ScBC in P-6m2; r2SCAN+rVV10; net magnetization 0.00 μB per atom
CuBi in Pmma; rev-vdW-DF2; atomic volume 21.9 Å³ per atom
BeBrCl in Cmmm; r2SCAN, of the electrons alone, at long wavelengths; refractive index anisotropy (Δn) 0.148; optical refractive index 1.703
YNiGa in Pnma; r2SCAN; net magnetization 0.00 μB per atom
CsAg₂TaSe₄ in Ama2, spin polarization neglected; r2SCAN+rVV10; density 5.74 g/cm^3; cohesive energy 4.08 eV atom⁻¹
Na3SnSb3Te7 in R3; r2SCAN+rVV10; conduction-band effective mass 0.26 m₀
Ca3N2 in C2/m; r2SCAN; conduction-band effective mass 0.33 m₀
tantalum diarsenide (TaAs₂) in C2/m; r2SCAN+rVV10; density 10.24 g/cm^3; energy above the lowest-energy combination of other phases -123 meV per atom; cohesive energy 5.38 eV atom⁻¹; density of states at the Fermi energy 0.07 per eV per atom [measured: density 10.34 g/cm³ (NbAs2 type, X-ray density, X-ray diffraction)]
SrMg₂Ag₃ in P6/mmm; r2SCAN; atomic volume 22.8 Å³ per atom
Sr₃PbS₄ in P4/mmm; r2SCAN, averaged at 300 K; average hole effective mass 0.28 m₀
KHg2In2 in I4/mmm; r2SCAN; net magnetization 0.00 μB per atom
YZrSb in I4/mmm; PBEsol; net magnetization 0.00 μB per atom